DFT results

At the SevenNet-0 (machine-learned potential) level, Ca3Ag2Zn7 (R-3m) shows an elastic constant C44 of 11.10 GPa, a Poisson's ratio (Hill average) of 0.384, a longitudinal speed of sound in a polycrystal of 3.474 km/s, a transverse speed of sound in a polycrystal of 1.508 km/s and an elastic Debye temperature of 187.8 K. According to HSE06, monoclinic Sn$_{2}$HgSe$_{3}$ (C2/c, no. 15) has a calculated widest gap near the Fermi level of 0.726 eV and a calculated gap between filled and empty levels of 0.726 eV. At the r²SCAN level, V6CrOsRu4 (Immm) shows a volume of 13 Å³/atom. At the HSE06 level, the (10-10) surface of HfNi3Ge2 (P63/mmc) (3.5 Å film) (remark: doubtful: it includes the strain energy of another functional's geometry) shows a surface energy of 1.8 J/m2. According to LDA, the (110) surface of tetragonal Zr$_{2}$TiAu (P4/mmm, no. 123) (8.8 Å film) has a work function of 4.1 eV. According to HSE06, a potassium dopant on a rubidium site (site 2 of 2) in orthorhombic Rb$_{2}$PdF$_{2}$Cl$_{2}$ (Pmm2, no. 25) (1 in 8) has a calculated gap between filled and empty levels of 3.470 eV. According to HSE06, the (100) surface of tetragonal MgZr$_{2}$In (I4/mmm, no. 139) (10.9 Å film) has a calculated band gap of 0.0 eV. According to LDA, monoclinic WCo$_{4}$Rh$_{4}$ (Cm, no. 8) has a magnetic moment of 0.6 μB/atom.